DFT results

RuPt4NiGe4 (space group Amm2), neutral C interstitial (C(i)), 30-atom cell, from the pure elements
functional: r2SCAN+rVV10
defect formation energy: 1.73 eV

ordered RuGe0.125Si0.875 (space group P4/mmm), neutral Si monovacancy (V(Si)) (site 5 of 5), 32-atom cell, from the pure elements
functional: revTPSS
remark: doubtful: it includes the strain energy of another functional's geometry
defect formation energy: 2.10 eV

Mg2ZrPt9 (space group P4/mmm), neutral Mg vacancy, 24-atom cell, from the pure elements
functional: GGA-PBEsol
defect formation energy: 3.54 eV

PdAuIn4 (space group P4/mmm), neutral B interstitial (B(i)), 24-atom cell
functional: GGA-PBEsol
density of states within about 0.4 eV of the Fermi level: 0.323 states/eV per atom

ordered In0.5Al1.5NP(11-20) surface (space group P3m1), 3.5 Å film
functional: HSE
electron affinity: 3.53 eV

Mg3HgSe4 (space group P-43m), Sb substituting for Se, 1 in 16
functional: DD-RSH-CAM
net spin moment of the cell: 1 μB
largest spin moment on one atom: 0.309 μB

ordered Sn0.5Ge0.5Se0.25Te0.75 (space group Cm)
functional: revPBE0
remark: doubtful
computed band gap: 1.09 eV

Co3NiAl3 (space group R3m), (11-20) surface, 4.0 Å film
functional: PET-OMat-S (machine-learned potential)
surface energy: 1.71 J/m2